Calculated properties

Calculations on N on Ga's site in wurtzite GaN [P63mc] (charge +3, spin 1/2, about Cs symmetry, nucleus: N with 3 N at 1.30 to 1.39 Å, part of the defect, 2.92 Å from the atom with the most spin) with DD-PBE0 on HSE06 geometries yield an isotropic part of the nitrogen-14 hyperfine tensor of 1.55 MHz, a nitrogen-14 anisotropic hyperfine parameter (A∥ − a)/2 of 0.59 MHz, an e²Qq/h (¹⁴N) of -0.60 MHz and a local spin population from Voronoi analysis of 0.011 electrons.

Calculations on substitutional Pt on the Si site in beta-Si3N4 (charge -1, spin 1/2, about C1 symmetry, nucleus: N with 2 Si at 1.66 Å and 1 Pt at 2.12 Å, 2.12 Å from the atom with the most spin) with HSE06 hybrid DFT yield an isotropic part of the nitrogen-14 hyperfine tensor of 47.9 MHz, a nitrogen-14 anisotropic hyperfine parameter (A∥ − a)/2 of 10.4 MHz, an e²Qq/h (¹⁴N) of -2.34 MHz, a η of 0.75, a local spin population from Voronoi analysis of 0.206 electrons and a site-projected net spin of s character (PAW sphere) of 0.018 electrons.

With r2SCAN on HSE06 geometries, we obtain for substitutional B on the Al site in w-AlN (charge +1, spin 1/2, about Cs symmetry, nucleus: N with 3 Al at 1.88 to 1.90 Å, with the most spin) (remark: in a test radical the isotropic part was over 25% off the all-electron value) an isotropic part of the nitrogen-14 hyperfine tensor of 46.9 MHz and a nitrogen-14 anisotropic hyperfine parameter (A∥ − a)/2 of 36.3 MHz.

With HSE06 hybrid DFT, we obtain for substitutional Cu on the Si site in sinoite (Si2N2O) (charge +1, spin 2, about C1 symmetry, nucleus: N with 2 Si at 1.74 to 1.75 Å and 1 Cu at 1.88 Å, 1.88 Å from the atom with the most spin) an isotropic part of the nitrogen-14 hyperfine tensor of 11.9 MHz, a nitrogen-14 anisotropic hyperfine parameter (A∥ − a)/2 of 7.21 MHz, an e²Qq/h (¹⁴N) of 3.31 MHz, a η of 0.25, a local spin population from Voronoi analysis of 0.740 electrons and a site-projected net spin of s character (PAW sphere) of 0.025 electrons.

With PBEsol on HSE06 geometries, we obtain for the B vacancy complexed with an interstitial H atom in h-BN [No. 194] (at the measured lattice, charge -1, spin 1/2, about C2v symmetry, nucleus: N with 3 B at 1.43 to 1.47 Å, 2.45 Å from the atom with the most spin, mean of 2 alike) an isotropic part of the nitrogen-14 hyperfine tensor of 7.14 MHz, a nitrogen-14 anisotropic hyperfine parameter (A∥ − a)/2 of 1.45 MHz, an e²Qq/h (¹⁴N) of -0.05 MHz and a local spin population from Voronoi analysis of 0.023 electrons.